Calculated properties

HSE06 at r2SCAN's lattice run on cubic diamond (C), H in an interstitial position next to a vacancy, charge state -1, C_3v symmetry finished: bond length H-C (at the defect) = 1.074 Å
HSE06 at r2SCAN's lattice run on 4H-SiC (P63mc), vacancy of Si next to interstitial H, 4H polytype, charge -3, Cs symmetry (remark: further local modes may be missing) finished: bond length H-C (at the defect) = 1.104 Å